First-principles data

When Ni2PdGe in P4/mmm, #123 is calculated with r2SCAN+rVV10, the density of states within about 0.2 eV of the Fermi level is 0.510 states/eV per atom and the mean Fermi velocity is 1.751 10⁵ m/s.
When BaAgZn2Ga in Imm2, #44 is calculated with r2SCAN+SOC, the density of states within about 0.2 eV of the Fermi level is 0.427 states/eV per atom.
When ScPt2Zn3 in P6/mmm, #191 (biaxially strained by +0.5% in the (0001) plane) is calculated with r²SCAN, the density of states within about 0.2 eV of the Fermi level is 0.532 states/eV per atom, the energy relative to the unstrained cell is 0.610 meV/atom and the mean in-plane stress, positive in tension is 1.145 GPa.
When Y3B2 in R-3m, #166 (lattice fixed to that of Y3C2) is calculated with r2SCAN+D3(BJ), the density of states within about 0.2 eV of the Fermi level is 1.066 states/eV per atom.
When WVS3Se in P3m1, #156 (biaxially strained by +1.5% in the (0001) plane) is calculated with PBEsol+SOC, the density of states within about 0.2 eV of the Fermi level is 0.372 states/eV per atom, the largest spin moment on one atom is 0.696 μB and the largest orbital moment on one atom, in size is 0.008 μB.
When Sc2Co3Ga in R-3m, #166 (P = 2.5 GPa) is calculated with HSE03, the density of states within about 0.2 eV of the Fermi level is 0.544 states/eV per atom.
We ran MN15-L on Co2MnNiB2 in Fmm2, #42 ([001], [100] shear strain component = +2.25%) (remark: doubtful) and found that its density of states within about 0.2 eV of the Fermi level is 0.789 states/eV per atom, its spin polarisation near the Fermi level is 38.16 % and its largest spin moment on one atom is 3.757 μB.
When Sc2TiRh3 in Cmmm, #65 is calculated with rMS-RPBEl, the density of states within about 0.2 eV of the Fermi level is 0.720 states/eV per atom.
When Ge3Si3C2 in R3m, #160 is calculated with BEEF-vdW, the density of states within about 0.2 eV of the Fermi level is 0.143 states/eV per atom.
When NbVN in P31m, #157 is calculated with r²SCAN, the density of states within about 0.2 eV of the Fermi level is 0.428 states/eV per atom.
When W2HfSi2C5 in P3m1, #156 (lattice fixed to that of W2TiSi2C5) is calculated with r2SCAN+SOC, the density of states within about 0.2 eV of the Fermi level is 0.451 states/eV per atom.
When Ti2Co in I4/mmm, #139 (P = 4 GPa) is calculated with OFR2, the density of states within about 0.2 eV of the Fermi level is 0.785 states/eV per atom, the mean Fermi velocity is 3.287 10⁵ m/s, the spin polarisation near the Fermi level is -0.31 % and the largest spin moment on one atom is 0.716 μB.
We ran HSE06 on TiS in P63/mmc (-3.6% uniaxial strain along [1-100]) and found that its density of states within about 0.2 eV of the Fermi level is 0.261 states/eV per atom, its mean Fermi velocity is 3.679 10⁵ m/s, its energy relative to the unstrained cell is 9.194 meV/atom and its uniaxial stress, positive in tension is -7.133 GPa.
When WPtS2Se2 in C2/m, #12 is calculated with vdW-DF-cx, the density of states within about 0.2 eV of the Fermi level is 0.453 states/eV per atom.
When Y3Ru2Pt in P4/mmm, #123 (lattice fixed to that of Y3Ru2Ni) is calculated with r2SCAN+rVV10, the density of states within about 0.2 eV of the Fermi level is 0.353 states/eV per atom.
We ran LDA on HfPtGe in P-62m, #189 and found that its density of states within about 0.2 eV of the Fermi level is 0.361 states/eV per atom.